Tris(acetylacetonato)iridium adsorbed on a full inhibitor layer of (dimethylamino)trimethylsilane (bound by SiMe3(NMe2) + H* → SiC3H9* + C2H7N; 2.8 per nm²), less one molecule per cell, on amorphous SiO2 with 4.1 OH per nm² (1.45 nm² cell) was studied in ωB97M-V//r2SCAN+rVV10 (remark: not checked against measurements; one patch of a glass that a learned potential made; the slab has a lower form), where its non-dissociative adsorption energy (negative if bound) equals -0.93 eV.